First-principles data

With DD-PBE0 on HSE06 geometries, we obtain for a N vacancy paired with the H interstitial in hexagonal GaN (charge +1, spin 1/2, about Cs symmetry, nucleus: N with 4 Ga at 1.90 to 1.95 Å, 4.76 Å from the atom with the most spin) (remark: this charge is never the stable one) a ¹⁴N isotropic hyperfine coupling constant of 8.76 MHz, a ¹⁴N anisotropic hyperfine constant b (A∥ = a + 2b) of 1.33 MHz, a ¹⁴N nuclear quadrupole coupling constant of 0.22 MHz and a net spin within the atom's Voronoi cell of 0.026 electrons.

With PBEsol on HSE06 geometries, we obtain for a Si vacancy in beta-Si3N4 (charge -1, spin 1/2, about C1 symmetry, nucleus: N with 2 Si at 1.63 Å, 3.18 Å from the atom with the most spin) a ¹⁴N isotropic hyperfine coupling constant of 14.4 MHz, a ¹⁴N anisotropic hyperfine constant b (A∥ = a + 2b) of 4.15 MHz, a ¹⁴N nuclear quadrupole coupling constant of 0.67 MHz and a net spin within the atom's Voronoi cell of 0.094 electrons.

With hybrid DFT (HSE06), we obtain for an O vacancy paired with the H interstitial in sinoite (Si2N2O) (charge -2, spin 1/2, about C1 symmetry, nucleus: N with 3 Si at 1.68 to 1.89 Å, 1.89 Å from the atom with the most spin) a ¹⁴N isotropic hyperfine coupling constant of 25.2 MHz, a ¹⁴N anisotropic hyperfine constant b (A∥ = a + 2b) of 1.84 MHz, a ¹⁴N nuclear quadrupole coupling constant of -2.02 MHz, an EFG asymmetry parameter η of 0.11, a net spin within the atom's Voronoi cell of 0.049 electrons and a net s-electron spin within the atom's projector augmented-wave sphere of 0.008 electrons.

Calculations on a N substitutional on O paired with a N substitutional on O in α-Al2O3 [R-3c] (charge +2, spin 1, about C1 symmetry, nucleus: N with 1 N at 1.28 Å and 3 Al at 1.94 to 2.25 Å, part of the defect and with the most spin) with PBEsol on HSE06 geometries yield a ¹⁴N isotropic hyperfine coupling constant of 5.34 MHz, a ¹⁴N anisotropic hyperfine constant b (A∥ = a + 2b) of -10.2 MHz, a ¹⁴N nuclear quadrupole coupling constant of -1.27 MHz and a net spin within the atom's Voronoi cell of 0.754 electrons.